Q: What does r2SCAN give for SiGe (F-43m) with 6.25% of the Ge atoms replaced by B (1.5×10²¹ cm⁻³) (long-range-ordered alloy, regularly spaced neutral dopants, constrained to the pristine r2SCAN cell, no SO coupling) (remark: not checked against measurements)?
A: The computed bandgap of the undoped material is 0.774 eV.

Q: What does rev-vdW-DF2 give for the reaction Mo(C2H5)F* → MoF* + C2H5* on Mo(110) (remark: this method puts whole depositions too far uphill)?
A: The ΔEr (each adsorbed species calculated separately) is -0.01 eV.

Task: estimate the r²SCAN on HSE06 geometries result for a C vacancy in 4H-SiC (4H polytype, charge -1, spin 1/2, on the quasi-cubic site of C, about Cs symmetry, nucleus: C with 4 Si at 1.87 to 1.95 Å, 3.54 Å from the atom with the most spin, mean of 2 alike).
Answer: spin density integrated over the atom's Voronoi cell 0.031 electrons

Q: What does r²SCAN+rVV10 with HSE06 band edges give for Ni at an interstitial site in wurtzite CdSe (P63mc, hexagonal) (remark: a lower state may be missing; a further charge may be stable)?
A: The lowest stable charge state is 0.00 e.

Task: estimate the r2SCAN result for polar orthorhombic (Pca21) ZrO2 with Y on 12.5% of the cation sites and F on 6.25% of the anion sites (stress-free, one quasi-random Zr28Y4O60F4 cell, single domain, axis 1 the long one and 3 along the polarization as counted from fluorite) (remark: not checked against measurements).
Answer: d33 piezoelectric coefficient -1.7 pm/V, d31 piezoelectric coefficient -3.0 pm/V, d32 piezoelectric coefficient -2.4 pm/V, d15 piezoelectric coefficient -3.0 pm/V, d24 piezoelectric coefficient 8.3 pm/V and clamped-film piezoelectric coefficient d33,f along c -3.33 pm/V

Task: estimate the scalar-relativistic r²SCAN result for an isolated pair of neutral S and Ba atoms (lowest electronic state found, classical scattering by the repulsive part of the potential, Ba striking S at rest, by laboratory energy) (remark: not checked against measurements).
Answer: nuclear stopping cross-section Sn(E) at E = 528 eV 773 eV Å², nuclear stopping cross-section Sn(E) at E = 1585 eV 1370 eV Å², nuclear stopping cross-section Sn(E) at E = 5283 eV 2220 eV Å² and nuclear stopping cross-section Sn(E) at E = 15850 eV 3200 eV Å²

Q: What does B2GP-PLYP-D3(BJ)//ωB97X-D3(BJ) give for the gas-phase dissociative electron attachment e⁻ + 2-C4F6 → CF3CC + CF3⁻ (parent molecule: hexafluoro-2-butyne) (remark: not checked against measurements)?
A: The 0 K thermochemical threshold energy is 3.72 eV.

Task: estimate the r²SCAN on HSE06 geometries result for Cr replacing Hf in monoclinic HfO2 (charge +1, spin 1/2, about C1 symmetry, nucleus: Hf with 7 O at 2.05 to 2.28 Å, 3.32 Å from the atom with the most spin) (remark: hardly checked against measurements for such a metal; the isotropic part lacks core polarization).
Answer: A_iso(¹⁷⁷Hf) 14.2 MHz and ¹⁷⁷Hf anisotropic hyperfine parameter b (A∥ = a + 2b) 0.84 MHz

Q: What does HSE06 on r²SCAN geometries give for an O atom (bonded to 1 In and 3 Zn; 3.78 Å from the defect) at an O vacancy (charge +2; the missing O was bonded to 2 In and 2 Zn; nearest metals Zn at 2.3 Å, In at 2.4 Å, Zn at 2.5 Å, In at 2.6 Å and Zn at 3.0 Å) in In-Ga-Zn oxide (amorphous, 5:1:6 metal atomic ratio) (remark: such values missed their lab check; a learned potential made the glass)?
A: The ¹⁷O quadrupolar coupling constant C_Q is -1.55 MHz.

Task: estimate the rev-vdW-DF2 on r²SCAN+rVV10 geometries result for the reaction Si-C + NH3 → Si-NH2 + H-C of one molecule with one Si-C bond in a-SiCN:H (39 at.% H, Si36N22C28H54) (lowest of all such bonds tested) (remark: the same calculation in r2SCAN+rVV10 missed its lab check on reaction energies; the glass is a bond-switching model).
Answer: energy change on reaction, starting from the free gas and the gas-free glass (negative when favoured) -1.44 eV

Task: estimate the dielectric-dependent r²SCAN hybrid on r²SCAN geometries result for substitutional B on the Si site at a perfect screw dislocation in Si (Fd-3m, cubic) (Burgers vector 1/2⟨110⟩, line along ⟨110⟩, core structure: glide set, reconstructed with a double period, one defect per 15.4 Å of line) (remark: the same calculation in r2SCAN missed its lab check).
Answer: Eb to the dislocation (q = -1, Eb > 0 attractive) 0.07 eV

Task: estimate the transition-state theory on optB88-vdW//r²SCAN+rVV10 result for the reaction O-H* + Hf(NMe2)4 → O-Hf(NMe2)3* + HNMe2 (Hf(NMe2)4 = tetrakis(dimethylamido)hafnium) on amorphous InGaZnO4 with 6.9 OH per nm² (1.16 nm² cell, gas at 10 Pa) (remark: r2SCAN+rVV10 missed its lab check on sticking probabilities; a lower path may exist; a lower, reacted state exists; one patch of a glass that a learned potential made; the slab has a lower form).
Answer: Arrhenius activation energy Ea with the adsorbed state as initial state, T = 250 °C 0.78 eV, log10 of the surface reaction rate constant relative to the adsorbed state, k in s⁻¹, T = 250 °C 5.9, log10 of the back-reaction rate constant in s⁻¹ at 250 °C 5.4 and lg of the reactive collision probability at the surface at 250 °C 0.0